Computed values

compound  symmetry  system  theory  remark  specific surface energy [J/m²]
(110) ZrIrCoZn surface  F-43m, cubic  film thickness 6.5 Å  HSE06  doubtful: it includes the strain energy of another functional's geometry  2.33
(110) FeCo<sub>2</sub>Pt<sub>3</sub>Ni<sub>2</sub> surface  P4mm, tetragonal  film thickness 3.8 Å  EAM (force field)  -  2.45
Lu2Cu2In  P4/mbm  (100) surface, 7.2 Å film  r2SCAN+D3(BJ)-ATM  doubtful: it includes the strain energy of another functional's geometry  1.66
(10-10) MgIn<sub>2</sub>P<sub>2</sub> surface  P6<sub>3</sub>/mmc, hexagonal  film thickness 6.8 Å  PBEsol  -  1.14